First-principles data

Calculations on LuO<sub>6</sub>Sr<sub>2</sub>W (space group C2/m, #12) (shear strain of +2.25% between the [100] and [010] directions) with r2SCAN yield a lowest optical phonon at the zone centre (negative if imaginary) of 58.23 cm⁻¹. Calculations on Be<sub>2</sub>Cd<sub>2</sub>S<sub>3</sub>Se (space group Amm2, #38) with PBEsol yield a mean electronic relative permittivity of 6.260 and a long-wavelength refractive index (mean over directions) of 2.502. With LDA, we obtain for IrAu3 (space group I4/mmm) (on the lattice of IrPt3) a density of states within about 0.2 eV of the Fermi level of 0.985 states/eV per atom and a mean Fermi velocity of 3.095 10⁵ m/s. Calculations on CS<sub>2</sub>Y<sub>4</sub> (space group Cmmm, #65) with SevenNet-l3i5 (machine-learned potential) (remark: without LO-TO splitting) yield a top optical phonon of 421 cm⁻¹.